Simulation summary

NbO₆Sr₂Zr (P4/mmm, tetragonal) | PBEsol (remark: doubtful: it includes the strain energy of another functional's geometry) | formation energy: -3.22 eV/atom
Ga₅InN₆ (P3m1, trigonal) | MACE-MPA-0 (machine-learned potential) | formation energy: -0.40 eV/atom
KS₃SeTeY₃ (P6̄, hexagonal) | PBE (remark: doubtful: it includes the strain energy of another functional's geometry) | formation energy: -1.39 eV/atom
AsGa₄PSb₂ (Pm, monoclinic) | PBEsol (remark: doubtful: it includes the strain energy of another functional's geometry) | formation energy: -0.19 eV/atom